Simulation summary

| Crystal | Symmetry | Case | Theory | Remark | Result |
|---|---|---|---|---|---|
| Ti$_2$Nb$_3$N$_5$ | I4/mmm | - | r2SCAN | - | V/N 10 Å^3/atom |
| K$_3$In$_2$Br$_5$ | I4/mmm | neutral In-on-K antisite (site 1 of 2), 30 atoms per supercell | r2SCAN | - | average outward displacement of the defect's nearest neighbors 0.023 Å; max. displacement of host atoms 0.041 Å |
| Y$_3$PtAl$_3$Ge$_2$ | P-62m | neutral vacancy on the Ge sublattice, 27 atoms per supercell | HISS+SOC | - | average DOS within approximately ±0.4 eV of the Fermi level 0.290 states/eV per atom |
| Ti6As2O | C2/m | - | r2SCAN | - | V/N 15 Å^3/atom |
| Fr$_5$HF$_4$ | I4/m | neutral vacancy on the Fr sublattice (next to 4 F and 2 H), vs. pure elements, 30 atoms/cell | PBEsol | - | defect formation energy 2.6 eV |
| CoCuInSb | Pmn2$_1$ | - | r2SCAN | - | calculated density 8.970 g/cm3; average nearest-neighbour interatomic distance 2.584 Å; a 3.949 Å; b 6.489 Å; unit cell dimension c 5.187 Å; mean interatomic distance between antimony and its 7 nearest neighbouring atoms 2.707 Å |
| Ag$_5$Al$_3$ | - | thin film exposing the (100) face, t$_{film}$ ≈ 9 Å, surface ∥ parent {103}_tet, Pd replacing the outermost Ag | LDA | doubtful | average DOS within approximately ±0.2 eV of the Fermi level 0.380 states/eV per atom |
| zinc metatitanate (ZnTiO$_3$) | Cmc2$_1$ | (010) facet, 6.8 Å slab | SevenNet-l3i5 (machine-learned potential) | - | surface energy per unit area 0.3 J/m2 |
| Cs2HOCl | P21/m | - | revTPSS | doubtful: it includes the strain energy of another functional's geometry | formation energy -1.5 eV per atom |
| TiAl$_2$(001) surface | I4$_1$/amd | 18.1 Å slab | LDA | - | vacuum work function 4.4 eV |
| V2MoPd | P4/mmm | - | PBEsol | without LO-TO splitting | maximum zone-center phonon frequency (no LO-TO splitting) 287 1/cm |
| Ti2PtNiSi2 | R3m | neutral Ti vacancy (10-fold site), 24-atom cell | LAK | - | calculated widest DOS gap near the Fermi level E$_F$ 0.265 eV; calculated energy gap between occupied and unoccupied states 0.265 eV |
| Ba$_2$ZrCrO$_6$ | Fm-3m | Nb substituting for Cr, substituted fraction x = 1/4 | r2SCAN | doubtful | substitution energy E$_{sub}$ -4.5 eV |
| Nb$_7$Ir$_6$ | R-3m | - | PBEsol | - | V/N 16 Å^3/atom |
| MgZnTe$_2$ | Pm | - | HSE06 | - | formation energy -0.8 eV per atom |
| ZrS$_2$Br$_2$ | P-1 | 2D slab, 1L | rev-vdW-DF2 | - | EA 4.8 eV |